| crystal | case | functional | remark | result |
|---|---|---|---|---|
| clean Cu(111) + 6.1 H/nm² | recoil ejection of Cu from the surface, 0 K, 0.66 nm² cell, Cu kicked outward along the normal, 9 Cu-Cu and 2 Cu-H bonds to the surface, 0.94 Å below the topmost atom | RPBE on r2SCAN geometries | the same calculation in r2SCAN missed its lab check on differences between elements' cohesive energies | unrelaxed removal energy of neutral Cu (all atoms fixed) 3.85 eV |
| attack of the HO2⁻ anion on the Si-N bond of the silicon nitride model cluster Si(NH2)(OH)2-N(SiH3)2 in aqueous solution, cleaving it with the O-O bond of the anion preserved | explicit solvation by 3 further H2O, 1 mol dm⁻³ etchant, by an associative mechanism | PBE0-D3(BJ)/SMD//B3LYP-D4 | this method missed its lab check | Gibbs free energy change for forming the third intermediate (adduct) from the isolated reactants at 25 °C 7.7 kJ mol⁻¹; Gibbs free energy of the fourth intermediate (adduct) relative to the separated reactants at 25 °C 47.2 kJ mol⁻¹; G(TS5, Si–N cleavage) − G(separated reactants) at 25 °C 49.5 kJ mol⁻¹; free energy of the product complex with respect to the isolated reactants at 25 °C -24.9 kJ mol⁻¹ |